Computed values

crystal; symmetry; case; functional; remark; result
Mo; Im-3m; cobalt impurity atom on the (110) facet, unreconstructed, with the step along [1-11], on the vicinal (5 4 -1) surface with terraces 11.5 Å wide, one Co per 8.1 Å of step; RPBE on rescaled PBEsol geometries; "not checked against measurements; a single point with large forces left, so relaxing it would change the energy"; "step-edge binding energy Eb (most favourable terrace site to most favourable step site, positive for attraction to the step) 0.26 eV; ΔE_step per unit step length (Co, terrace → step) -32 meV/Å; log10 of the step-to-terrace site occupancy ratio (most stable site of each, dilute Boltzmann estimate at 25 °C) 4.5; log10 of the step-to-terrace site occupancy ratio (most stable site of each, dilute Boltzmann estimate at 200 °C) 2.8; log10 of the step-to-terrace site occupancy ratio (most stable site of each, dilute Boltzmann estimate at 400 °C) 2.0"
Cu; Fm-3m; ruthenium impurity atom on the (111) facet, unreconstructed, with the B step (close-packed, with a triangular microfacet), on the vicinal (332) surface with terraces 11.7 Å wide, one Ru per 7.6 Å of step; RPBE on rescaled PBEsol geometries; "not checked against measurements; relaxed with another moment than this method's"; "step-edge binding energy Eb (most favourable terrace site to most favourable step site, positive for attraction to the step) 0.28 eV; ΔE_step per unit step length (Ru, terrace → step) -36 meV/Å; log10 of the step-to-terrace site occupancy ratio (most stable site of each, dilute Boltzmann estimate at 25 °C) 4.7; log10 of the step-to-terrace site occupancy ratio (most stable site of each, dilute Boltzmann estimate at 200 °C) 3.0; log10 of the step-to-terrace site occupancy ratio (most stable site of each, dilute Boltzmann estimate at 400 °C) 2.1"
Ag; Fm-3m; atomic S_ads on the (111) face, unreconstructed, with the B step (close-packed, with a triangular microfacet), on the vicinal (332) surface with terraces 13.2 Å wide, one S per 8.6 Å of step; PBEsol; not checked against measurements; "step-edge binding energy Eb (most favourable terrace site to most favourable step site, positive for attraction to the step) 0.23 eV; ΔE_step per unit step length (S, terrace → step) -26 meV/Å; log10 of the step-to-terrace site occupancy ratio (most stable site of each, dilute Boltzmann estimate at 25 °C) 3.8; log10 of the step-to-terrace site occupancy ratio (most stable site of each, dilute Boltzmann estimate at 200 °C) 2.4; log10 of the step-to-terrace site occupancy ratio (most stable site of each, dilute Boltzmann estimate at 400 °C) 1.7"
Ru; P63/mmc; adsorbed atomic O on the (0001) surface, unreconstructed, with the B step (close-packed, with a triangular microfacet), on the vicinal (01-19) surface with terraces 10.5 Å wide on average, between A and B steps in turn, one O per 8.1 Å of step; PBEsol; not checked against measurements; "step-edge binding energy Eb (most favourable terrace site to most favourable step site, positive for attraction to the step) 0.09 eV; ΔE_step per unit step length (O, terrace → step) -11 meV/Å; log10 of the step-to-terrace site occupancy ratio (most stable site of each, dilute Boltzmann estimate at 25 °C) 1.5; log10 of the step-to-terrace site occupancy ratio (most stable site of each, dilute Boltzmann estimate at 200 °C) 0.9; log10 of the step-to-terrace site occupancy ratio (most stable site of each, dilute Boltzmann estimate at 400 °C) 0.7"
Ni; Fm-3m; adsorbed atomic S on the (111) surface, unreconstructed, with the A step (close-packed, with a square microfacet), on the vicinal (557) surface with terraces 12.0 Å wide, one S per 7.3 Å of step; PBEsol; not checked against measurements; "step-edge binding energy Eb (most favourable terrace site to most favourable step site, positive for attraction to the step) 0.56 eV; ΔE_step per unit step length (S, terrace → step) -76 meV/Å; log10 of the step-to-terrace site occupancy ratio (most stable site of each, dilute Boltzmann estimate at 25 °C) 9.4; log10 of the step-to-terrace site occupancy ratio (most stable site of each, dilute Boltzmann estimate at 200 °C) 6.0; log10 of the step-to-terrace site occupancy ratio (most stable site of each, dilute Boltzmann estimate at 400 °C) 4.2"